near-interface Ga dangling bond (N3 backbonds) + SH, SiO2 on polar GaN, in the GaN, 0.6 Å away from interface 1 with SiO2, gallium face (0001) by r²SCAN (remark: one site in one model; a metastable level in HSE06; a lower structure may be missing; the passivant also bonds to other atoms; a nearby site is lower; a lower state of another sort isn't counted; its depth differs with its charge; the same calculation in HSE06 missed its lab check) => Et − Ev (+2/+1), GaN 0.27 eV